Simulation summary

When SrRuAs (P4/nmm) is calculated with r2SCAN+D3(BJ), the elastic modulus C33 is 29.66 GPa, the elastic modulus C44 is 18.96 GPa, the Poisson's ratio (Voigt–Reuss–Hill average) is 0.189, the aggregate compressional wave velocity VP is 3.631 km s⁻¹, the polycrystalline transverse sound velocity is 2.248 km s⁻¹ and the Debye temperature (elastic) is 252.6 K.

When KB2SbO6 (R-3) is calculated with DFT (PBEsol), the elastic modulus C33 is 56.74 GPa, the elastic modulus C44 is 20.12 GPa, the Poisson's ratio (Voigt–Reuss–Hill average) is 0.254, the aggregate compressional wave velocity VP is 5.486 km s⁻¹, the polycrystalline transverse sound velocity is 3.152 km s⁻¹ and the Debye temperature (elastic) is 447.5 K.